* a-InGaZnO4 at a low density of 4.75 g/cm³, O atom (bonded to 2 Ga and 1 Zn; 2.97 Å from the defect) at interstitial H (charge -1; as a hydroxyl; nearest metals Ga at 2.4 Å, Zn at 2.6 Å, In at 2.6 Å, Ga at 3.0 Å and Ga at 3.1 Å): LAK on r2SCAN geometries (remark: such values missed their lab check; a learned potential made the glass; metals trap two of the electrons, and in HSE06 such forms are almost never as stable as charge +1; includes a lasting rearrangement of the glass) NQCC C_Q for ¹⁷O 4.40 MHz